{"compound": "cubic Rh₃Sn (111)", "space_group": "Pm-3m", "system": "film thickness 9.0 Å", "method": "SCAN+rVV10", "work function [eV]": 4.8}